Calculated properties

r2SCAN+U+rVV10 run on K3TlFe2Cl9 in Cm, no. 8 finished: effective mass of electrons along the crystallographic b axis = 2.7 m_e, electron effective mass m* along a direction tilted 15° from the reciprocal axis a* = 3.1 m_e, electron effective mass at 15° from the c axis = 5.3 m_e
r2SCAN+rVV10 run on K3Er3ZrSe8 in R-3m, no. 166 finished: electron effective mass in the ab plane = 0.67 m_e, electron m* (∥ c) = 1.7 m_e
r²SCAN run on K3BaCu7S6 in C2/m, no. 12 finished: me* along a = 0.30 m_e, effective mass of electrons along the crystallographic b axis = 0.30 m_e, effective electron mass along c* = 5.7 m_e
r²SCAN run on K2H7P3O9 in P-1, no. 2 finished: electron effective mass at 16° from the c axis = 2.2 m_e, me* at 18° from the (010) plane normal = 4.2 m_e, electron effective mass m* along a direction tilted 12° from the reciprocal axis a* = 7.5 m_e
r²SCAN run on WCr2Si6 in C222 finished: me* along a = 0.77 m_e, effective mass of electrons along the crystallographic b axis = 0.87 m_e, electron m* (∥ c) = 1.1 m_e
r²SCAN run on Rb6Te2O9 in C2/c, no. 15 finished: effective mass of electrons along the crystallographic b axis = 0.80 m_e, electron effective mass m* along a direction tilted 18° from the reciprocal axis a* = 0.83 m_e, electron effective mass at 18° from the c axis = 0.90 m_e
r2SCAN+rVV10 run on 3R-tungsten disulfide finished: electron effective mass in the ab plane = 0.63 m_e, electron m* (∥ c) = 0.54 m_e
r2SCAN+U run on FePdTeO6 in P4_2nm, no. 102 finished: electron effective mass in the ab plane = 1.2 m_e, electron m* (∥ c) = 6.7 m_e
r²SCAN run on KPtAgH6 in P312 finished: electron effective mass in the ab plane = 0.86 m_e, electron m* (∥ c) = 0.72 m_e
r2SCAN+U+rVV10 run on ZnMn5Cl12 in C2/m, no. 12 finished: effective mass of electrons along the crystallographic b axis = 1.1 m_e, me* along a = 1.1 m_e
r²SCAN run on In2O(TeO3)2 in C2/c, no. 15 finished: electron effective mass at 3° from the c axis = 1.1 m_e, electron effective mass m* along a direction tilted 3° from the reciprocal axis a* = 1.3 m_e, effective mass of electrons along the crystallographic b axis = 1.7 m_e
r²SCAN run on Gd3ONSe2 in C2/m, no. 12 finished: effective mass of electrons along the crystallographic b axis = 0.40 m_e, electron effective mass along a direction 3° from [100] = 3.2 m_e, electron effective mass along a direction 3° from the reciprocal axis c* = 27 m_e